4H-silicon carbide, hafnium-on-silicon substitution (Hf<sub>Si</sub>), 4H polytype, quasi-cubic (k) Si site, neutral; r2SCAN + T-matrix (remark: not checked against measurements); lowest-lying phonon scattering resonance frequency, phase-shift derived, sharp or broad 3.3 THz